First-principles data

ScInS2 [P63/mmc], Te_S center, site fraction 1/16
functional: optB86b-vdW
remark: doubtful: it includes the strain energy of another functional's geometry
energy of substitution: 1.55 eV

TaMo3S7Se [P3m1], As substituting for S (site 3 of 7), 1 in 28
functional: DFT (r2SCAN)
remark: doubtful: it includes the strain energy of another functional's geometry
energy of substitution: 2.41 eV

Y2Sn3Sb [I41/amd], Ge_Sn center (12-fold site), site fraction 1/12
functional: hybrid DFT (HSE06)
remark: doubtful: it includes the strain energy of another functional's geometry
energy of substitution: 0.04 eV

Ag2Al [P2/m], Li_Ag center (next to 10 Ag and 2 Al), site fraction 1/16
functional: DFT (r2SCAN)
energy of substitution: -0.61 eV

Ti5ZnAl2 [C2/m], Cd substituting for Al, 1 in 8
functional: vdW-DF2
remark: doubtful: it includes the strain energy of another functional's geometry
energy of substitution: 1.46 eV

PdWP2 [P63/mmc], C_P center, site fraction 1/16
functional: DFT (r2SCAN)
energy of substitution: 2.03 eV

TaSe2 [Cm], Si substituting for Se (site 1 of 2), 1 in 24
functional: rVV10
energy of substitution: 2.04 eV

MgLaYAg [P4mm], Zn_Mg center, site fraction 1/8
functional: PET-MAD-S 1.6 (machine-learned potential)
energy of substitution: -0.36 eV

diiron trioxide [R-3c], P_O center, site fraction 1/24
functional: SOGGA
remark: doubtful: it includes the strain energy of another functional's geometry
energy of substitution: 7.09 eV

LaIrAl6 [P4/mmm], Y_La center, site fraction 1/4
functional: mBEEF
remark: doubtful: it includes the strain energy of another functional's geometry
energy of substitution: 0.47 eV

ordered In0.25Ga0.75Se0.875S0.125 [P3m1], As_Se center (site 3 of 7), site fraction 1/21
functional: PBEsol+D3(BJ)
remark: doubtful: it includes the strain energy of another functional's geometry
energy of substitution: 1.42 eV

Ba2AgZn7 [P-4m2], Cd_Zn center (site 3 of 5), site fraction 1/28
functional: vdW-DF2
remark: doubtful: it includes the strain energy of another functional's geometry
energy of substitution: 0.07 eV

B2 rhodium aluminide, Li_Al center, site fraction 1/16
functional: TM
remark: doubtful: it includes the strain energy of another functional's geometry
energy of substitution: 0.67 eV

Ta5Mo3 [I4mm], W_Ta center (site 1 of 4), site fraction 1/20
functional: DFT-PBEsol
energy of substitution: -0.04 eV

Sc4Al3N7 [C2/m], Ge_Al center (site 1 of 2), site fraction 1/9
functional: r2SCAN+SOC
energy of substitution: 3.93 eV

Hf2AuN [P63/mmc], In_Au center, site fraction 1/8
functional: hybrid DFT (HSE06)
remark: doubtful: it includes the strain energy of another functional's geometry
energy of substitution: 0.07 eV

Mg5Pt6Al [Immm], Fe substituting for Pt (13-fold site), 1 in 12
functional: PET-OMat-S (machine-learned potential)
energy of substitution: 2.29 eV

stannite-type Cu2HgSiTe4, Br_Te center, site fraction 1/16
functional: DFT-PBEsol
remark: doubtful
energy of substitution: 0.37 eV

chalcopyrite copper aluminium disulphide, Sb_Cu center, site fraction 1/10
functional: hybrid DFT (HSE06)
remark: doubtful: it includes the strain energy of another functional's geometry
energy of substitution: 3.58 eV

A15 Ti3Ir [Pm-3n], Ga substituting for Ti, 1 in 24
functional: PET-OMat-S (machine-learned potential)
energy of substitution: -0.05 eV

PbSnSSe [Cm], As substituting for S (site 1 of 2), 1 in 9
functional: optPBE-vdW
remark: doubtful: it includes the strain energy of another functional's geometry
energy of substitution: 1.40 eV

G-phase MnAl12, Co_Mn center, site fraction 1/4
functional: WC
remark: doubtful: it includes the strain energy of another functional's geometry
energy of substitution: 0.12 eV

Mg3Cd2Zn3O8 [Pm], In substituting for Zn (site 3 of 3), 1 in 6
functional: PET-MAD-S 1.6 (machine-learned potential)
energy of substitution: 0.20 eV

Zr2SnS6 [P-3m1], Te_S center (site 3 of 3), site fraction 1/24
functional: DFT (r2SCAN)
remark: doubtful: it includes the strain energy of another functional's geometry
energy of substitution: 1.25 eV

Ba5Ga5Si [P-6m2], Ge substituting for Si, 1 in 4
functional: DFT (r2SCAN)
energy of substitution: -0.59 eV

Nb5As4 [I4/m], Ti_Nb center (12-fold site), site fraction 1/15
functional: DFT (r2SCAN)
energy of substitution: -0.11 eV

Ti2IrRhCo2Al2 [P-4m2], Hf_Ti center, site fraction 1/8
functional: r2SCAN+rVV10
remark: doubtful: it includes the strain energy of another functional's geometry
energy of substitution: 0.24 eV

YRh4Ga6 [P-6m2], Cu_Rh center (9-fold site), site fraction 1/12
functional: DFT-PBEsol
energy of substitution: 1.20 eV

zinc molybdate (ZnMoO4), boron substitutional on zinc in a sheet, site fraction 1/6
functional: DFT (r2SCAN)
energy of substitution: -0.03 eV

Sc5Ir3 [P-1], Ti_Sc center (site 2 of 3), site fraction 1/20
functional: DFT-PBEsol
energy of substitution: 0.58 eV

Ni3Pb2S2 [R-3m], Zn substituting for Ni, 1 in 12
functional: AM05
remark: doubtful
energy of substitution: 0.68 eV

ε-indium(II) selenide [P-6m2], Rh_In center (site 2 of 2), site fraction 1/16
functional: PET-OMat-S+D3(BJ) (machine-learned potential)
energy of substitution: 2.21 eV